According to transition-state theory on rev-vdW-DF2//r²SCAN+rVV10 (no better than guessing on published processes), the initial uptake of bis(cyclopentadienyl)dihydridomolybdenum after the inhibitor aniline (100 Pa; a full layer wherever it stays) on Mo(110) (clean) vs. a-SiO2 (4.1 OH nm⁻²) (10 Pa precursor partial pressure) (remark: this method missed its lab check on sticking probabilities; first steps on ideal surfaces, not a film's selectivity; one patch of a glass that a learned potential made; the limits are for a further step that takes 1 s or no time; the slab has a lower form; this approach missed its lab check on selectivity; uptake on Mo(110) is rough; uptake on SiO2 may be too high) has a lower bound on the orders of magnitude by which uptake is faster on Mo(110) than on SiO2 at 150 °C of -18.3, a lower bound on the orders of magnitude by which uptake is faster on Mo(110) than on SiO2 at 250 °C of -15.0, a log10(uptake rate on Mo(110) / uptake rate on SiO2) at 150 °C, upper limit of -15.3 and a log10(uptake rate on Mo(110) / uptake rate on SiO2) at 250 °C, upper limit of -12.6.